Calculations on Al1 Li1 Pd1 Sc1 in I-4m2 with BEEF-vdW yield a lowest ω_opt(Γ) (< 0 if imaginary) of 160.0 cm⁻¹.
Calculations on Na2 Ni1 O4 Sn1 in P2/m (UUD spin structure) with MS-PBEl yield a largest local spin magnetic moment μ_spin of 1.650 μB and a total energy relative to the ferromagnetically initialised calculation of -3.908 meV per Ni atom.
With r2SCAN, we obtain for Cd2 N4 Nb1 W1 in P-6m2 a density of states N(E) averaged over approximately EF ± 0.2 eV of 0.356 states/eV per atom.
With PET-OMat-S (machine-learned potential), we obtain for Ag1 Ca2 Ni4 P3 in P-4m2 a C44 of 26.69 GPa, a νH of 0.370, a polycrystalline longitudinal sound velocity of 5.248 km s⁻¹, a polycrystalline shear wave velocity of 2.382 km s⁻¹ and a Debye temperature from elastic wave velocities of 321.9 K.
Calculations on Co5 Ru4 in I4/mmm with r2SCAN yield a polycrystalline shear wave velocity of 3.305 km s⁻¹ and a Debye temperature from elastic wave velocities of 474.5 K.
With PBEsol, we obtain for Al2Ge2O7 in C2/m (at 9 GPa) a Debye temperature from elastic wave velocities of 644.0 K.
With PET-OMat-S (machine-learned potential), we obtain for C1 Tl1 Y3 in Pm-3m (with the lattice vectors of Sc3TlC) a Hill shear modulus of 98.44 GPa, a modulus of elasticity (Hill average) of 247.0 GPa, a C11 of 338.6 GPa, a C12 of 82.54 GPa, a C44 of 82.48 GPa and a νH of 0.255.
Calculations on Be1 Mg3 S2 Te2 in R3m with MACE-MPA-0 (machine-learned potential) yield a volume per atom of 26.0 Å³ per atom.